DFT results

| Crystal | Symmetry | Case | Theory | Remark | Result |
|---|---|---|---|---|---|
| tetragonal MgLa2NiIn | P4/mmm | +1.5% shear strain between [110] and [001] | PET-OMat-S (machine-learned potential) | - | strain energy per atom 0.356 meV/atom; shearing stress (τ) 0.258 GPa |
| cubic TiCo4Pt | F-43m | -0.5% biaxial strain in the (111) plane | PBEsol | - | strain energy per atom 0.738 meV/atom; mean in-plane stress σ∥ (positive = tensile) -1.837 GPa |
| rhombohedral Co3Al2 | R-3m | +1.6% uniaxial strain along [0001] | EAM (force field) | - | strain energy per atom 1.172 meV/atom; uniaxial stress (+ tensile, − compressive) 1.668 GPa |
| tetragonal Cu2CdGeTe4 | I-42m | +2.4% biaxial strain in the (001) plane | LDA | - | strain energy per atom 5.847 meV/atom; mean in-plane stress σ∥ (positive = tensile) 1.433 GPa |
| tetragonal scheelite bismuth vanadate | - | +1.6% biaxial strain in the (001) plane | SevenNet-l3i5 (machine-learned potential) | - | strain energy per atom 3.803 meV/atom; mean in-plane stress σ∥ (positive = tensile) 2.829 GPa |
| Ti3Sn | Pm-3m | +2.4% biaxial strain in the (110) plane, other dimensions held | PET-OMat-S (machine-learned potential) | - | strain energy per atom 12.87 meV/atom; mean in-plane stress σ∥ (positive = tensile) 5.071 GPa |
| rhombohedral WPtNi2Al4 | R3m | +2.25% uniaxial strain along [11-20] | EAM (force field) | - | strain energy per atom -13.28 meV/atom; uniaxial stress (+ tensile, − compressive) -3.251 GPa |
| monoclinic Cd5ZnS2Te4 | Cm | +3% biaxial strain in the (001) plane, other dimensions held | HSE06 | doubtful: two programs disagree under PBEsol | strain energy per atom 16.59 meV/atom |
| orthorhombic ZrNbFe2P2 | Pmn21 | +4.5% shear strain between [001] and [010] | MACE-MPA-0 (machine-learned potential) | - | strain energy per atom 11.00 meV/atom; shearing stress (τ) 5.848 GPa |
| orthorhombic Ti3Pd2PtGe2Si | Amm2 | +3% uniaxial strain along [001], other dimensions held | PET-OMat-S (machine-learned potential) | - | strain energy per atom 9.859 meV/atom; uniaxial stress (+ tensile, − compressive) 6.595 GPa |
| GeSi5 | P2/c | +1% biaxial strain in the (001) plane | Tersoff (force field) | - | strain energy per atom 1.822 meV/atom; mean in-plane stress σ∥ (positive = tensile) 1.414 GPa |
| tetragonal Ge7Si | P-4m2 | +2% uniaxial strain along [100], other dimensions held | PBEsol | - | strain energy per atom 3.781 meV/atom; uniaxial stress (+ tensile, − compressive) 2.546 GPa |